r2SCAN+rVV10 gives the reaction O-H* + butanal → O-(butanal·H)* on (0001) surface of β-Si₃N₄ with 6.0 OH and 6.0 NH groups per square nanometre (1.50 nm² surface unit cell) (remark: an unconfirmed saddle; the slab has a lower form) a partial charge of the reacting H atom at the transition state from Bader analysis of 0.49 e and a partial charge of the reacting C atom at the transition state from Bader analysis of 1.04 e. transition-state theory on HSE06-D3(BJ)//r2SCAN+rVV10 predicts that the reaction SiCl4(g) → SiCl3* + Cl* (dissociative adsorption) at two neighbouring atoms of a step's edge (bare Si and bare Si) on otherwise H-terminated 4H-SiC(000-1) with bilayer steps (surface cell area 2.62 nm²) (remark: r2SCAN+rVV10 missed its lab check on barriers; a spin crossing wasn't calculated; a structure isn't fully relaxed; its electronic state is in doubt) has a log10 r (r in s⁻¹ per free site), from the gas phase at 1 Torr and 1100 °C of 2.7, a log10 r (r in s⁻¹ per free site), from the gas phase at 1 Torr and 1350 °C of 2.8 and a log10 r (r in s⁻¹ per free site), from the gas phase at 1 Torr and 1600 °C of 2.8. DFT (r2SCAN) gives (Ca, Si)-codoped w-Al₀.₇₅Sc₀.₂₅N with Ca on 2.08% and Si on 2.08% of cation sites (fully relaxed, single Al₃₄Sc₁₂SiCaN₄₈ SQS) (remark: the same calculation in r2SCAN+rVV10 missed its lab check) a k_t² of 13.8 %. hybrid DFT (HSE06) predicts that a Mg_C center in C (Fd-3m, no. 227) (charge 0, spin 1, about C3v symmetry, nucleus: C with 4 C at 1.53 to 1.54 Å, 3.7 Å from the atom with the most spin, mean of 6 alike) has a smallest-magnitude principal value of the ¹³C hyperfine tensor of 1.93 MHz, an intermediate-magnitude principal value of the ¹³C hyperfine tensor of 2.06 MHz, an A(¹³C) principal value (largest in magnitude) of 4.30 MHz and a core-polarization contribution to the ¹³C isotropic hyperfine coupling constant of -0.60 MHz.